{"formula": "TiCu2Al", "sg": "P4/mmm, tetragonal", "xc": "DFT-LDA", "net spin moment [μB per atom]": 0.00}